Relaxed structures from a DFT study of Mg on Hf's site near the interface of amorphous HfO2 on amorphous InGaZn4O7

They can include metastable forms and reference structures, such as a clean host or a free molecule. Learned potentials proposed many of the starting structures, and made any amorphous part.

A periodic cell (Ga11Hf39In11MgO157Zn44, charge +2), relaxed in HSE06:
263
Lattice="11 0 0 0 11 0 0 0 26.5684" pbc="T T T"
O 2.942 6.382 0.564
O 10.942 7.089 0.58
In 1.484 2.535 0.858
O 6.737 8.988 0.923
O 9.7 9.492 0.931
Zn 0.119 10.801 1.099
Zn 7.312 7.13 1.152
O 1.891 9.974 1.22
O 6.152 5.558 1.304
Zn 2.866 8.344 1.28
Zn 5.853 1.804 1.449
O 1.206 4.484 1.419
O 5.139 10.982 1.498
In 7.954 10.521 1.581
Zn 4.375 5.967 1.929
O 10.842 1.59 2.022
Zn 3.287 0.055 2.116
Zn 10.152 7.88 2.23
O 7.778 1.444 2.287
O 2.599 1.855 2.474
Zn 5.508 9.19 2.511
O 5.328 3.272 2.576
O 8.851 4.12 2.708
Zn 6.876 4.37 2.716
O 4.194 7.825 2.743
Ga 9.269 2.362 2.773
O 8.394 7.241 2.814
Zn 1.419 5.173 3.181
O 3.401 5.466 3.603
O 7.022 9.961 3.583
Zn 0.949 1.854 3.733
O 0.072 6.493 3.683
In 3.694 3.225 3.756
O 10.261 9.155 3.941
O 3.95 10.542 3.967
In 8.99 5.691 4.156
Zn 5.737 0.225 4.405
O 1.687 3.546 4.42
Zn 8.179 8.662 4.445
O 9.932 1.867 4.502
Ga 3.662 7.145 4.456
O 7.028 4.875 4.633
O 2.176 8.337 4.61
Zn 10.114 10.931 4.721
Ga 0.387 7.922 4.81
O 4.97 2.078 5.043
O 1.26 0.308 5.105
Ga 2.718 10.035 5.177
Zn 6.316 3.369 5.53
O 5.024 7.432 5.632
O 8.22 7.179 5.696
Zn 0.974 4.642 5.942
O 9.977 4.934 5.88
Zn 9.519 3.035 6.109
Zn 6.457 6.153 6.079
O 8.866 10.428 6.11
O 5.988 10.86 6.388
O 2.229 6.003 6.454
O 0.011 7.91 6.597
Ga 1.153 1.323 6.676
Zn 4.634 1.299 6.781
O 7.727 2.421 6.754
Zn 5.328 8.989 6.766
Ga 7.655 0.515 6.949
O 5.33 4.543 6.929
O 3.329 9.578 6.874
O 0.402 2.954 6.957
In 9.41 6.531 7.344
Zn 10.123 9.552 7.342
O 2.821 1.158 7.433
Zn 3.648 5.258 7.533
O 0.118 0.238 7.749
Zn 1.855 7.514 7.667
O 7.61 5.51 8.055
O 6.306 8.32 8.377
O 5.229 2.03 8.507
In 6.559 3.664 8.456
Ga 2.652 10.432 8.464
O 9.338 8.386 8.744
O 7.698 0.254 8.76
Zn 0.604 3.864 8.755
O 10.646 5.559 8.769
O 3.475 6.849 8.942
O 1.48 9.03 8.856
O 2.57 4.118 8.988
Zn 3.299 2.33 9.216
Ga 0.249 0.891 9.475
Zn 4.599 8.332 9.467
Zn 5.765 0.535 9.587
O 4.212 10.243 9.579
In 6.717 6.446 9.666
O 2.048 0.732 9.841
In 7.659 9.334 9.807
O 10.694 2.551 9.888
O 5.351 4.875 10.105
In 10.871 8.893 10.22
Zn 8.274 1.366 10.443
O 7.354 3.108 10.442
O 10.142 10.832 10.431
In 3.316 5.45 10.51
Ga 10.264 5.884 10.512
O 8.414 6.093 10.927
O 6.029 7.999 10.893
O 4.053 2.072 11.052
O 0.496 7.13 11.063
O 6.912 10.999 11.104
Zn 5.558 3.316 11.411
In 3.397 0.005 11.485
O 8.883 8.838 11.494
Zn 8.425 4.241 11.668
O 10.443 4.531 11.761
Zn 10.795 2.592 11.859
O 1.707 9.802 11.916
O 3.707 6.892 12.142
Zn 2.032 7.922 12.086
O 2.347 4.527 12.196
Zn 9.347 10.585 12.235
O 9.086 1.586 12.331
Zn 2.725 2.606 12.49
Zn 8.254 7.353 12.56
Ga 5.143 8.002 12.593
O 4.718 9.824 12.628
Zn 6.401 10.836 12.957
O 1.022 1.784 13.12
O 5.113 3.972 13.237
Zn 0.629 5.364 13.151
O 3.774 1.143 13.505
O 6.475 7.03 13.478
Zn 1.036 10.837 13.466
O 8.182 4.116 13.599
Zn 3.538 5.182 13.636
O 1.376 7.19 13.761
O 6.612 1.619 13.888
Ga 8.34 2.292 13.914
O 9.516 6.689 13.908
O 10.227 10.009 13.876
Zn 6.476 5.046 14.133
Zn 10.711 8.134 14.288
O 7.213 9.613 14.281
Zn 4.061 10.402 14.63
O 0.005 4.309 14.685
O 4.506 8.378 14.741
Hf 4.899 2.294 14.775
O 2.925 3.276 14.812
O 2.093 10.011 14.938
Mg 0.975 2.664 14.976
O 9.422 1.525 15.21
Hf 9.37 5.232 15.321
Hf 2.6 7.827 15.314
O 3.213 5.949 15.393
Hf 8.767 10.392 15.368
Hf 6.566 7.897 15.499
O 7.354 5.982 15.677
O 5.33 3.92 16.007
O 4.825 0.722 16.065
O 0.663 8.105 16.139
O 8.504 8.432 16.132
O 2.545 3.448 16.205
O 8.224 3.762 16.209
O 1.024 1.278 16.529
O 7.583 0.514 16.572
O 10.261 10.109 16.659
Hf 1.274 10.172 16.861
O 5.35 6.556 16.999
O 5.949 9.119 17.023
Hf 3.703 4.908 17.113
O 9.87 6.093 17.117
O 2.936 8.832 17.123
Hf 8.786 2.101 17.25
Hf 6.768 4.77 17.415
Hf 10.072 8.081 17.454
O 1.968 1.043 17.637
Hf 5.905 0.105 17.693
O 10.3 3.594 17.829
Hf 4.531 8.014 18.151
O 7.372 2.96 18.403
O 3.063 6.386 18.388
O 10.151 1.133 18.451
O 5.076 4.373 18.538
Hf 0.776 2.53 18.643
O 0.469 9.346 18.614
O 2.499 3.829 18.73
O 7.795 5.944 18.791
O 4.725 9.933 18.943
O 8.826 8.711 18.971
O 7.532 0.397 19.07
O 5.052 1.493 19.122
Hf 9.71 5.184 19.165
O 0.269 6.795 19.356
Hf 9.338 10.684 19.674
O 5.664 7.507 19.811
Hf 4.231 3.199 19.966
Hf 1.901 5.652 19.97
O 0.338 4.236 20.134
Hf 7.709 7.636 20.277
Hf 7.318 2.096 20.443
O 8.869 3.672 20.382
Hf 1.092 8.759 20.406
O 0.744 1.792 20.471
Hf 4.403 0.011 20.564
O 2.434 10.293 20.563
O 2.716 7.517 20.765
O 9.109 6.39 20.943
O 9.068 1.195 20.984
O 5.873 3.457 21.06
O 3.331 4.708 21.144
O 10.91 10.311 21.061
O 3.369 1.665 21.186
O 8.37 9.543 21.32
O 6.209 0.544 21.388
Hf 10.264 2.805 21.549
Hf 4.704 7.455 21.662
Hf 1.641 0.652 21.93
O 4.766 9.496 21.887
O 0.002 8.031 22.109
O 6.758 7.953 22.157
O 1.244 5.848 22.259
O 5.595 5.864 22.478
Hf 6.662 10.031 22.643
O 7.627 2.536 22.662
O 1.378 3.026 22.792
Hf 9.968 6.192 22.76
Hf 9.954 9.899 22.882
O 10.828 1.024 22.971
Hf 6.359 4.098 23.006
O 10.133 4.175 23.008
Hf 2.642 4.46 23.042
O 1.66 9.706 23.08
O 3.634 7.442 23.386
Hf 1.608 7.64 23.427
O 8.083 5.507 23.488
O 4.438 3.47 23.589
O 8.291 10.823 23.608
O 8.985 8.055 23.706
O 2.338 0.966 23.877
O 5.698 0.648 24.231
Hf 7.083 7.142 24.169
O 6.173 8.976 24.463
Hf 7.661 1.491 24.605
Hf 0.47 2.304 24.572
O 0.003 6.737 24.573
O 2.403 5.675 24.686
Zn 9.084 4.071 24.788
O 10.748 9.704 24.805
Hf 4.041 1.876 24.88
O 9.491 2.088 25.028
O 7.117 3.543 24.972
Hf 1.86 10.354 25.119
O 5.613 6.059 25.174
O 2.089 8.318 25.305
Hf 3.898 7.063 25.413
O 2.329 2.959 25.528
O 10.947 4.098 25.605
Hf 9.884 8.124 25.724
O 3.68 0.019 25.781
O 8.162 7.128 25.941
O 0.807 0.883 26.091
Hf 5.568 10.183 26.054
O 7.27 0.395 26.302
Zn 5.918 4.381 26.3
Hf 1.054 5.625 26.313
O 5.034 2.626 26.407
O 4.413 8.557 26.559

A periodic cell (Ga11Hf39In11MgO157Zn44), relaxed in HSE06:
263
Lattice="11 0 0 0 11 0 0 0 26.5684" pbc="T T T"
O 4.375 8.624 0.141
O 10.944 7.114 0.53
O 2.937 6.492 0.661
In 1.465 2.495 0.842
O 9.718 9.494 0.845
O 6.77 8.961 0.899
Zn 0.178 10.769 1.042
Zn 7.342 7.093 1.095
O 6.167 5.538 1.317
Zn 5.906 1.781 1.406
O 1.293 4.46 1.462
Zn 2.857 8.37 1.459
O 5.152 10.973 1.505
O 1.85 9.952 1.57
In 7.988 10.497 1.551
O 10.872 1.569 2.014
Zn 4.42 6.027 1.964
Zn 3.321 0.064 2.18
Zn 10.17 7.912 2.166
O 7.828 1.414 2.278
O 2.627 1.868 2.47
Zn 5.54 9.143 2.486
O 5.411 3.209 2.586
O 8.899 4.104 2.683
Zn 6.919 4.359 2.7
Ga 9.309 2.344 2.759
O 8.436 7.225 2.771
O 4.244 7.802 2.878
Zn 1.481 5.153 3.211
O 3.462 5.41 3.608
O 7.054 9.941 3.562
Zn 0.994 1.835 3.72
In 3.747 3.202 3.73
O 0.119 6.485 3.65
O 10.266 9.149 3.905
O 3.99 10.574 4.024
In 9.053 5.684 4.119
Zn 5.79 0.213 4.393
O 1.739 3.516 4.44
Zn 8.216 8.643 4.404
O 9.968 1.863 4.495
O 7.102 4.861 4.623
Ga 3.639 7.038 4.593
O 2.196 8.327 4.594
Zn 10.147 10.922 4.71
Ga 0.406 7.928 4.764
O 5.023 2.065 5.039
O 1.272 0.285 5.103
Ga 2.737 10.013 5.172
Zn 6.373 3.353 5.494
O 8.296 7.17 5.66
O 5.065 7.368 5.699
Zn 1.057 4.657 5.927
O 10.056 4.938 5.855
Zn 9.576 3.044 6.096
Zn 6.539 6.128 6.088
O 8.913 10.407 6.105
O 2.385 6.059 6.282
O 6.022 10.845 6.383
O 0.085 7.908 6.565
Ga 1.186 1.322 6.664
O 7.778 2.405 6.741
Zn 5.374 8.971 6.743
Zn 4.677 1.304 6.775
Ga 7.699 0.495 6.937
O 0.465 2.968 6.941
O 5.368 4.487 6.897
O 3.314 9.476 6.875
In 9.479 6.538 7.319
Zn 10.199 9.549 7.347
O 2.858 1.098 7.396
Zn 3.716 5.275 7.498
Zn 2.006 7.63 7.546
O 0.112 0.28 7.735
O 7.645 5.5 7.975
O 6.359 8.317 8.339
In 6.585 3.634 8.428
O 5.24 2.002 8.523
Ga 2.687 10.431 8.461
O 7.716 0.242 8.746
O 9.394 8.37 8.723
Zn 0.641 3.849 8.752
O 10.655 5.522 8.752
O 1.475 9.064 8.819
O 2.613 4.12 8.907
O 3.505 6.858 8.856
Zn 3.326 2.334 9.25
Zn 4.652 8.316 9.441
Ga 0.272 0.892 9.475
Zn 5.783 0.495 9.589
In 6.773 6.412 9.607
O 4.229 10.221 9.568
O 2.078 0.735 9.825
In 7.71 9.314 9.78
O 10.748 2.556 9.899
O 5.369 4.867 10.023
In 10.924 8.902 10.244
Zn 8.285 1.349 10.432
O 7.383 3.104 10.402
O 10.135 10.833 10.396
In 3.321 5.461 10.457
Ga 10.293 5.87 10.497
O 6.112 7.95 10.826
O 8.439 6.068 10.902
O 0.529 7.11 11.025
O 4.038 2.095 11.092
O 6.941 10.966 11.092
Zn 5.574 3.316 11.366
O 8.925 8.817 11.468
In 3.378 10.978 11.51
Zn 8.458 4.214 11.659
O 10.454 4.521 11.752
Zn 10.832 2.584 11.889
O 1.637 9.786 11.881
O 3.716 6.923 11.999
O 2.331 4.572 12.106
Zn 2.054 7.92 12.082
Zn 9.34 10.583 12.212
O 9.096 1.586 12.299
Zn 8.265 7.352 12.543
Ga 5.178 7.94 12.489
O 4.731 9.706 12.501
Zn 2.719 2.595 12.564
Zn 6.316 10.812 12.937
O 1.02 1.76 13.142
Zn 0.661 5.341 13.132
O 5.227 4.008 13.161
O 6.479 7.035 13.447
O 3.831 0.894 13.463
Zn 1.007 10.843 13.488
O 8.232 4.088 13.597
Zn 3.534 5.002 13.642
O 1.361 7.181 13.736
O 6.583 1.605 13.806
Ga 8.309 2.254 13.877
O 9.482 6.688 13.92
O 10.177 9.99 13.855
Zn 6.53 5.069 14.041
Zn 10.698 8.127 14.274
O 7.136 9.592 14.269
O 3.05 3.199 14.464
Hf 4.835 2.274 14.707
O 0.023 4.337 14.699
Zn 4.032 10.329 14.667
O 4.446 8.344 14.752
O 2.037 9.907 14.915
Mg 1.261 2.874 15.143
O 9.308 1.474 15.212
Hf 9.357 5.215 15.325
Hf 2.561 7.757 15.316
Hf 8.685 10.355 15.34
O 3.155 5.864 15.367
Hf 6.483 7.855 15.519
O 7.284 5.921 15.648
O 5.208 3.839 16.02
O 4.752 0.738 16.068
O 0.615 8.018 16.141
O 8.413 8.389 16.131
O 8.23 3.762 16.253
O 1.111 1.177 16.446
O 7.503 0.471 16.553
O 10.21 10.03 16.577
Hf 1.213 10.089 16.829
O 1.891 3.583 16.952
O 5.332 6.569 16.997
O 5.853 9.107 17.017
Hf 3.467 4.766 17.058
O 9.806 6.058 17.145
O 2.861 8.761 17.142
Hf 8.71 2.049 17.229
Hf 6.629 4.722 17.376
Hf 10 8.039 17.435
O 1.988 0.893 17.605
Hf 5.82 0.083 17.676
O 10.228 3.58 18.101
Hf 4.447 7.939 18.174
O 10.139 1.069 18.322
O 7.244 2.883 18.344
Hf 0.861 2.511 18.438
O 2.988 6.256 18.366
O 4.878 4.266 18.492
O 0.322 9.392 18.611
O 7.663 5.878 18.772
O 8.745 8.689 18.925
O 4.667 9.902 18.946
O 7.475 0.321 19.009
O 5.05 1.502 19.21
Hf 9.523 5.167 19.237
O 2.252 3.788 19.418
O 0.288 6.881 19.384
Hf 9.332 10.647 19.572
O 5.601 7.458 19.825
Hf 4.168 3.26 20.09
Hf 1.833 5.694 20.127
Hf 7.185 2.01 20.333
Hf 7.629 7.706 20.294
O 8.624 3.663 20.395
Hf 1.034 8.769 20.371
O 2.336 10.385 20.423
O 0.605 1.995 20.45
Hf 4.333 10.974 20.561
O 2.71 7.615 20.674
O 10.91 4.694 20.754
O 8.958 1.143 20.857
O 8.956 6.433 20.956
O 10.841 10.341 21.038
O 5.873 3.425 21.122
O 3.325 1.667 21.186
O 3.612 5.093 21.206
O 8.314 9.527 21.279
O 6.139 0.518 21.421
Hf 10.02 2.753 21.546
Hf 4.668 7.357 21.667
Hf 1.556 0.735 21.787
O 4.668 9.446 21.886
O 10.93 7.998 22.063
O 6.674 7.996 22.155
O 1.387 5.949 22.32
Hf 10.201 5.9 22.488
O 7.819 2.525 22.67
O 5.754 5.893 22.662
Hf 6.544 10.049 22.723
Hf 9.835 9.848 22.819
O 10.841 1.191 22.907
O 1.673 9.734 22.926
O 1.746 3.307 22.969
Hf 6.537 4.069 22.982
O 10.29 3.939 23.192
Hf 2.973 4.727 23.151
O 8.267 5.484 23.45
O 3.55 7.239 23.36
Hf 1.528 7.736 23.431
O 4.616 3.5 23.639
O 8.254 10.871 23.559
O 2.339 1.021 23.748
O 8.816 8.259 23.771
Hf 7.086 7.078 24.091
O 5.711 0.588 24.22
Hf 0.543 2.484 24.465
O 10.959 6.729 24.459
O 6.023 8.885 24.502
Hf 7.75 1.505 24.642
O 10.799 9.643 24.671
Hf 4.045 1.892 24.84
Zn 9.131 4.128 24.895
O 2.462 5.666 24.889
Hf 1.835 10.451 24.937
O 7.174 3.571 24.973
O 9.539 2.089 25.083
O 2.16 8.438 25.238
O 5.581 6.127 25.264
Hf 3.889 7.173 25.477
O 2.384 2.892 25.596
Hf 9.847 8.095 25.623
O 3.645 0.025 25.726
O 10.977 4.106 25.728
O 8.189 7.003 25.897
O 0.814 0.859 26.029
Hf 5.539 10.184 26.061
O 7.265 0.386 26.304
Zn 5.892 4.4 26.259
O 5.097 2.596 26.362
Hf 1.085 5.629 26.407

A periodic cell (Ga11Hf39In11MgO157Zn44), relaxed in HSE06:
263
Lattice="11 0 0 0 11 0 0 0 26.5684" pbc="T T T"
O 4.43 8.611 0.067
O 2.97 6.481 0.598
O 10.98 7.118 0.557
In 1.497 2.546 0.804
O 6.8 8.983 0.886
O 9.73 9.505 0.909
Zn 0.157 10.819 1.009
Zn 7.344 7.109 1.092
O 6.164 5.557 1.308
Zn 2.857 8.397 1.302
Zn 5.895 1.806 1.41
O 1.321 4.502 1.426
O 1.868 9.99 1.43
O 5.165 10.988 1.497
In 7.997 10.531 1.551
Zn 4.399 6.02 1.921
O 10.863 1.62 1.985
Zn 3.319 0.084 2.134
Zn 10.171 7.921 2.188
O 7.808 1.45 2.276
Zn 5.553 9.191 2.441
O 2.614 1.888 2.452
O 5.365 3.245 2.58
Ga 9.295 2.377 2.739
O 8.863 4.133 2.699
Zn 6.885 4.375 2.706
O 8.421 7.248 2.785
O 4.242 7.853 2.777
Zn 1.456 5.193 3.187
O 3.436 5.485 3.613
O 7.041 9.971 3.561
Zn 0.972 1.864 3.69
In 3.709 3.237 3.728
O 0.091 6.496 3.681
O 10.256 9.16 3.942
O 3.955 10.58 3.996
In 8.998 5.709 4.133
Zn 5.752 0.219 4.39
O 1.702 3.555 4.42
Zn 8.187 8.661 4.399
O 9.945 1.883 4.477
Ga 3.694 7.171 4.456
O 7.032 4.891 4.631
O 2.186 8.341 4.626
Zn 10.11 10.945 4.699
Ga 0.392 7.931 4.799
O 4.973 2.088 5.035
O 1.252 0.32 5.086
Ga 2.71 10.052 5.171
Zn 6.311 3.382 5.513
O 8.214 7.2 5.677
O 5.012 7.431 5.687
Zn 0.955 4.651 5.922
O 9.958 4.948 5.871
Zn 9.503 3.045 6.077
Zn 6.461 6.159 6.09
O 8.864 10.469 6.102
O 5.98 10.867 6.385
O 2.189 6.011 6.471
O 10.996 7.927 6.585
Ga 1.139 1.34 6.651
O 7.716 2.442 6.739
Zn 4.617 1.306 6.758
Zn 5.304 9.007 6.794
Ga 7.642 0.54 6.942
O 0.381 2.965 6.935
O 5.293 4.542 6.915
O 3.309 9.601 6.879
In 9.382 6.555 7.332
Zn 10.104 9.568 7.327
O 2.803 1.181 7.417
Zn 3.627 5.284 7.519
O 0.115 0.246 7.726
Zn 1.835 7.537 7.663
O 7.545 5.562 8.035
O 6.267 8.355 8.421
O 5.2 2.041 8.488
In 6.506 3.698 8.458
Ga 2.618 10.453 8.463
Zn 0.567 3.884 8.728
O 9.311 8.405 8.727
O 7.678 0.281 8.752
O 10.594 5.568 8.754
O 3.457 6.879 8.94
O 1.454 9.044 8.853
O 2.532 4.138 8.974
Zn 3.266 2.348 9.193
Ga 0.211 0.906 9.452
Zn 4.561 8.363 9.536
Zn 5.708 0.553 9.585
O 4.162 10.267 9.592
In 6.659 6.485 9.678
O 2.009 0.758 9.822
O 10.647 2.568 9.838
In 7.635 9.361 9.817
O 5.3 4.902 10.103
In 10.843 8.899 10.215
Zn 8.194 1.393 10.408
O 7.283 3.144 10.426
O 10.124 10.83 10.404
In 3.262 5.471 10.493
Ga 10.22 5.905 10.498
O 8.371 6.129 10.9
O 4.01 2.103 11.028
O 0.484 7.13 11.025
O 5.984 8.02 10.952
O 6.85 -0.001 11.08
Zn 5.497 3.344 11.439
In 3.339 0.058 11.502
O 8.852 8.856 11.488
Zn 8.358 4.287 11.654
O 10.38 4.544 11.733
Zn 10.727 2.61 11.811
O 1.67 9.828 11.916
O 3.685 6.911 12.119
Zn 2.008 7.958 12.079
O 9.012 1.602 12.229
O 2.281 4.567 12.193
Zn 9.353 10.616 12.222
Zn 2.679 2.673 12.479
Zn 8.188 7.379 12.568
O 4.654 9.874 12.647
Ga 5.098 8.035 12.689
O 0.966 1.791 13.035
Zn 6.368 10.819 12.95
Zn 0.553 5.401 13.146
O 4.94 3.993 13.245
O 3.636 1.204 13.487
O 6.436 6.984 13.511
Zn 1.019 10.843 13.508
O 8.056 4.1 13.55
Zn 3.494 5.362 13.555
O 1.38 7.203 13.725
O 6.47 1.632 13.778
Ga 8.198 2.273 13.809
O 9.512 6.671 13.828
O 10.218 9.973 13.834
Zn 6.376 4.98 14.198
Zn 10.699 8.117 14.273
O 7.163 9.57 14.252
O 10.963 4.307 14.652
O 4.449 8.342 14.67
Zn 4.028 10.386 14.662
Hf 4.777 2.276 14.787
Mg 0.776 2.571 14.897
O 9.297 1.404 14.972
O 2.065 10.094 15.015
O 2.74 2.854 15.31
Hf 9.361 5.281 15.328
Hf 8.741 10.295 15.34
O 3.089 5.883 15.372
Hf 2.536 7.838 15.381
Hf 6.544 7.811 15.546
O 7.334 5.881 15.723
O 5.351 3.915 15.934
O 4.888 0.685 16.01
O 0.622 7.988 16.076
O 8.504 8.327 16.087
O 8.411 3.686 16.162
O 0.422 1.517 16.48
O 7.726 0.455 16.638
O 10.236 10.06 16.637
O 2.544 3.318 16.665
O 5.231 6.631 16.884
Hf 9.169 1.994 17.045
O 5.959 9.116 17.003
Hf 1.25 10.451 16.959
Hf 3.723 4.974 17.12
O 9.885 6.05 17.12
O 2.91 8.825 17.133
Hf 6.862 4.511 17.41
Hf 10.149 8.047 17.454
Hf 5.984 0.097 17.692
O 10.421 3.559 18.067
O 2.164 0.659 18.184
Hf 4.503 8.04 18.153
O 7.509 2.731 18.25
Hf 1.052 2.289 18.365
O 3.095 6.363 18.425
O 10.165 1.016 18.541
O 5.097 4.28 18.469
O 0.46 9.345 18.596
O 7.763 5.759 18.722
O 8.824 8.627 18.937
O 4.752 9.946 18.923
O 2.401 3.872 19.027
O 7.444 0.159 19.145
O 5.189 1.528 19.172
Hf 9.677 5.119 19.169
O 0.325 6.812 19.293
Hf 9.323 10.591 19.645
O 5.669 7.462 19.801
Hf 4.24 3.236 20.009
Hf 1.877 5.668 20.088
Hf 7.272 1.998 20.294
Hf 7.702 7.665 20.295
O 0.721 2.006 20.448
O 8.732 3.624 20.366
Hf 1.111 8.79 20.389
Hf 4.413 0.006 20.54
O 2.457 10.299 20.635
O 0.019 4.673 20.726
O 2.731 7.552 20.742
O 8.985 1.112 20.934
O 9.019 6.374 20.925
O 10.907 10.326 21.046
O 3.388 1.7 21.112
O 5.937 3.429 21.055
O 3.548 4.893 21.177
O 8.388 9.487 21.323
O 6.175 0.553 21.453
Hf 10.116 2.721 21.495
Hf 4.732 7.404 21.658
Hf 1.629 0.762 21.812
O 4.783 9.453 21.846
O 10.995 7.936 22.041
O 6.753 7.968 22.152
O 1.435 5.878 22.329
Hf 10.242 5.875 22.458
O 5.749 5.885 22.605
O 7.806 2.526 22.685
Hf 6.659 10.038 22.683
O 10.884 1.131 22.93
O 1.712 3.136 22.881
Hf 9.968 9.86 22.879
Hf 6.534 4.063 22.95
O 1.531 9.701 23.025
Hf 2.923 4.569 23.114
O 10.314 3.914 23.159
O 8.304 5.488 23.429
O 3.634 7.37 23.363
Hf 1.594 7.672 23.426
O 4.63 3.452 23.598
O 8.332 10.874 23.562
O 2.463 0.922 23.74
O 8.905 8.252 23.786
Hf 7.159 7.084 24.088
O 5.751 0.596 24.238
Hf 0.516 2.461 24.475
O 0.009 6.724 24.483
O 6.127 8.909 24.473
Hf 7.767 1.511 24.61
Hf 4.086 1.856 24.839
O 2.499 5.679 24.793
O 10.771 9.724 24.816
Zn 9.138 4.14 24.862
O 7.186 3.583 24.961
Hf 1.855 10.42 24.987
O 9.55 2.107 25.098
O 5.645 6.119 25.228
O 2.155 8.4 25.264
Hf 3.954 7.15 25.419
O 2.399 2.925 25.51
O 0.001 4.125 25.699
Hf 9.887 8.102 25.65
O 3.683 0.022 25.763
O 8.22 7.014 25.912
O 0.851 0.913 26.024
Hf 5.593 10.191 26.027
Zn 5.926 4.401 26.25
O 7.298 0.402 26.3
Hf 1.113 5.665 26.343
O 5.095 2.619 26.372
